Computed values

La₇VO₇Se₅ (Cmcm, orthorhombic) was studied in r2SCAN, where its electron density of states mass equals 6.8 m_e, its effective density of conduction states at 300 K equals 4.5e+20 per cm³, its distance to the next conduction band of its spin equals 0.00 eV, its distance to the conduction bottom of the other spin equals 0.81 eV, its hole mass equals 13 m_e and its hole density of states mass equals 5.7 m_e.